* ZrSi2 [Cmcm], free-standing 0.84 nm diameter [001] nanowire, 12 atoms per repeat, as Zr4Si8, 300 K, current along the wire: PBEsol on rescaled r2SCAN geometries (remark: not checked against measurements) ballistic conductance at E − EF = -0.2 eV 2.48 G₀, ballistic conductance at E − EF = -0.1 eV 2.64 G₀, ballistic conductance at E − EF = +0.1 eV 3.04 G₀, ballistic conductance at E − EF = +0.2 eV 2.87 G₀
* RuAl [Pm-3m], freestanding [110]-oriented nanowire, 1.83 nm in diameter,, longitudinal transport at 300 K, one 84-atom Al42Ru42 unit per period: r2SCAN (remark: not checked against measurements; magnetic here, unlike the bulk, perhaps spuriously; functionals differ widely on its moments; the k-mesh may miscount a channel) ballistic Landauer conductance 16.6 G₀, specific ballistic conductance Gb/A 0.486 ×10¹⁵ S/m², ballistic conductance per unit area normalised by its bulk value 0.357, conductivity relative to bulk at the same constant relaxation time 0.150, ballistic conductance fraction max(G↑, G↓)/(G↑ + G↓) 50 %
* HfSi2 [Cmcm], freestanding [100]-oriented nanowire, 0.58 nm in diameter,, longitudinal transport at 300 K, one 6-atom Hf2Si4 unit per period: RPBE on rescaled r2SCAN geometries (remark: not checked against measurements) ballistic conductance at E − EF = -0.2 eV 4.09 G₀, ballistic conductance at E − EF = -0.1 eV 3.53 G₀, ballistic conductance at E − EF = +0.1 eV 3.03 G₀, ballistic conductance at E − EF = +0.2 eV 2.39 G₀
* TiSi2 [Fddd], free-standing 1.57 nm diameter [100] nanowire, with a the shortest axis and c the longest, 66 atoms per repeat, as Ti22Si44, 300 K, current along the wire: RPBE on rescaled r2SCAN geometries (remark: not checked against measurements; partly reconstructed from the ideal cut) ballistic Landauer conductance 10.6 G₀, specific ballistic conductance Gb/A 0.417 ×10¹⁵ S/m², ballistic conductance per unit area normalised by its bulk value 0.631, conductivity relative to bulk at the same constant relaxation time 0.298
* Pt2Al3 [P-3m1], free-standing 1.25 nm diameter [0001] nanowire, 40 atoms per repeat, as Al24Pt16, 300 K, current along the wire: PBEsol on rescaled r2SCAN geometries (remark: not checked against measurements) ballistic conductance at E − EF = -0.2 eV 8.32 G₀, ballistic conductance at E − EF = -0.1 eV 7.11 G₀, ballistic conductance at E − EF = +0.1 eV 7.88 G₀, ballistic conductance at E − EF = +0.2 eV 7.07 G₀
* Al3Hf [I4/mmm], free-standing 1.15 nm diameter [100] nanowire, D022 structure, 24 atoms per repeat, as Al18Hf6, 300 K, current along the wire: RPBE on rescaled r2SCAN geometries (remark: not checked against measurements; partly reconstructed from the ideal cut) ballistic Landauer conductance 5.28 G₀, specific ballistic conductance Gb/A 0.383 ×10¹⁵ S/m², ballistic conductance per unit area normalised by its bulk value 0.751, conductivity relative to bulk at the same constant relaxation time 0.277
* Ta2Si [I4/mcm], free-standing 0.63 nm diameter [100] nanowire, 12 atoms per repeat, as Ta8Si4, 300 K, current along the wire: PBEsol on rescaled r2SCAN geometries (remark: not checked against measurements) ballistic Landauer conductance 1.61 G₀, specific ballistic conductance Gb/A 0.403 ×10¹⁵ S/m², ballistic conductance per unit area normalised by its bulk value 1.02, conductivity relative to bulk at the same constant relaxation time 0.794, percentage of ballistic conductance carried by majority-spin electrons 66 %
* Re [P63/mmc], freestanding [10-10]-oriented nanowire, 0.48 nm in diameter,, periodic cell of 6 atoms, current parallel to the wire, at 300 K: PBEsol on rescaled r2SCAN geometries (remark: not checked against measurements; functionals differ widely on its moments) ballistic Landauer conductance 1.45 G₀, specific ballistic conductance Gb/A 0.614 ×10¹⁵ S/m², ballistic conductance per unit area normalised by its bulk value 0.531, conductivity relative to bulk at the same constant relaxation time 0.167
* Cu3Al [Pmmn], freestanding [100]-oriented nanowire, 0.94 nm in diameter,, stoichiometry Al6Cu18, 24 atoms per cell along the wire, b longer than a, T = 300 K, current ∥ wire axis: PBEsol on rescaled r2SCAN geometries (remark: not checked against measurements) ballistic conductance at E − EF = -0.2 eV 6.96 G₀, ballistic conductance at E − EF = -0.1 eV 8.67 G₀, ballistic conductance at E − EF = +0.1 eV 8.30 G₀, ballistic conductance at E − EF = +0.2 eV 8.53 G₀
* RuSi [Pm-3m], freestanding [111]-oriented nanowire, 0.87 nm in diameter,, longitudinal transport at 300 K, one 24-atom Ru12Si12 unit per period: r2SCAN (remark: not checked against measurements) ballistic Landauer conductance 6.96 G₀, specific ballistic conductance Gb/A 0.915 ×10¹⁵ S/m², ballistic conductance per unit area normalised by its bulk value 2.10, conductivity relative to bulk at the same constant relaxation time 0.804
* Ru2Al3 [I4/mmm], freestanding [100]-oriented nanowire, 0.75 nm in diameter,, longitudinal transport at 300 K, one 10-atom Al6Ru4 unit per period: PBEsol on rescaled r2SCAN geometries (remark: not checked against measurements; functionals differ widely on its moments) ballistic conductance at E − EF = -0.2 eV 5.18 G₀, ballistic conductance at E − EF = -0.1 eV 5.00 G₀, ballistic conductance at E − EF = +0.1 eV 5.99 G₀, ballistic conductance at E − EF = +0.2 eV 5.61 G₀
* Pd2Al3 [P-3m1], freestanding [2-1-10]-oriented nanowire, 0.98 nm in diameter,, longitudinal transport at 300 K, one 20-atom Al12Pd8 unit per period: PBEsol + non-self-consistent spin-orbit coupling on rescaled r2SCAN geometries (remark: not checked against measurements) ballistic conductance at E − EF = -0.2 eV 8.19 G₀, ballistic conductance at E − EF = -0.1 eV 8.15 G₀, ballistic conductance at E − EF = +0.1 eV 7.69 G₀, ballistic conductance at E − EF = +0.2 eV 7.29 G₀
* PdSi [Pnma], free-standing 0.64 nm diameter [100] nanowire, 12 atoms per repeat, as Pd6Si6, 300 K, current along the wire: RPBE on rescaled r2SCAN geometries (remark: not checked against measurements; gapped, so only thermal carriers conduct and the value is very unsure) ballistic Landauer conductance 1.12 G₀, specific ballistic conductance Gb/A 0.267 ×10¹⁵ S/m², ballistic conductance per unit area normalised by its bulk value 0.460, conductivity relative to bulk at the same constant relaxation time 0.141
* Cu2Al3 [P-3m1], free-standing 0.74 nm diameter [10-10] nanowire, 21 atoms per repeat, as Al13Cu8, 300 K, current along the wire: r2SCAN (remark: not checked against measurements; partly reconstructed from the ideal cut) ballistic conductance at E − EF = -0.2 eV 2.75 G₀, ballistic conductance at E − EF = -0.1 eV 3.02 G₀, ballistic conductance at E − EF = +0.1 eV 2.23 G₀, ballistic conductance at E − EF = +0.2 eV 2.25 G₀
* Mo3Si [Pm-3n], freestanding [110]-oriented nanowire, 0.87 nm in diameter,, longitudinal transport at 300 K, one 28-atom Mo21Si7 unit per period: PBEsol + non-self-consistent spin-orbit coupling on rescaled r2SCAN geometries (remark: not checked against measurements) ballistic Landauer conductance 2.77 G₀, specific ballistic conductance Gb/A 0.368 ×10¹⁵ S/m², ballistic conductance per unit area normalised by its bulk value 0.482, conductivity relative to bulk at the same constant relaxation time 0.220
* W2N [I41/amd], freestanding [110]-oriented nanowire, 0.48 nm in diameter,, longitudinal transport at 300 K, one 9-atom W6N3 unit per period: r2SCAN (remark: not checked against measurements; partly reconstructed from the ideal cut; magnetic here, unlike the bulk, perhaps spuriously; functionals differ widely on its moments; another spin state competes) ballistic conductance at E − EF = -0.2 eV 0.985 G₀, ballistic conductance at E − EF = -0.1 eV 0.997 G₀, ballistic conductance at E − EF = +0.1 eV 0.843 G₀, ballistic conductance at E − EF = +0.2 eV 0.752 G₀
* TaSi2 [P6222], freestanding [0001]-oriented nanowire, 0.65 nm in diameter,, longitudinal transport at 300 K, one 15-atom Ta5Si10 unit per period: r2SCAN (remark: not checked against measurements; partly reconstructed from the ideal cut) ballistic conductance at E − EF = -0.2 eV 1.16 G₀, ballistic conductance at E − EF = -0.1 eV 1.93 G₀, ballistic conductance at E − EF = +0.1 eV 2.02 G₀, ballistic conductance at E − EF = +0.2 eV 2.55 G₀
* NiAl [Pm-3m], freestanding [100]-oriented nanowire, 2.33 nm in diameter,, longitudinal transport at 300 K, one 104-atom Al52Ni52 unit per period: PBEsol on rescaled r2SCAN geometries (remark: not checked against measurements) ballistic conductance at E − EF = -0.2 eV 44.8 G₀, ballistic conductance at E − EF = -0.1 eV 43.8 G₀, ballistic conductance at E − EF = +0.1 eV 41.1 G₀, ballistic conductance at E − EF = +0.2 eV 42.1 G₀
* TiN [Fm-3m], freestanding [111]-oriented nanowire, 1.26 nm in diameter,, longitudinal transport at 300 K, one 96-atom Ti48N48 unit per period: RPBE on rescaled r2SCAN geometries (remark: not checked against measurements) ballistic conductance at E − EF = -0.2 eV 4.89 G₀, ballistic conductance at E − EF = -0.1 eV 4.96 G₀, ballistic conductance at E − EF = +0.1 eV 5.19 G₀, ballistic conductance at E − EF = +0.2 eV 5.84 G₀
* ZrN [Fm-3m], freestanding [111]-oriented nanowire, 0.62 nm in diameter,, longitudinal transport at 300 K, one 20-atom Zr10N10 unit per period: PBEsol on rescaled r2SCAN geometries (remark: not checked against measurements; gapped, so only thermal carriers conduct and the value is very unsure) ballistic Landauer conductance 0.202 G₀, specific ballistic conductance Gb/A 0.0524 ×10¹⁵ S/m², ballistic conductance per unit area normalised by its bulk value 0.0445, conductivity relative to bulk at the same constant relaxation time 0.0063
* Al3Sc [Pm-3m], freestanding [111]-oriented nanowire, 2.15 nm in diameter,, longitudinal transport at 300 K, one 151-atom Al113Sc38 unit per period: PBEsol on rescaled r2SCAN geometries (remark: not checked against measurements; the k-mesh may miscount a channel) ballistic Landauer conductance 8.56 G₀, specific ballistic conductance Gb/A 0.183 ×10¹⁵ S/m², ballistic conductance per unit area normalised by its bulk value 0.334, conductivity relative to bulk at the same constant relaxation time 0.0796